First-principles data

RPBE run on O adatom on W(211) (remark: the same calculation in r2SCAN+rVV10 missed its lab check on barriers) finished: ΔE_hop, easy direction = 0.802 eV, hopping diffusion barrier along the second easiest direction = 1.732 eV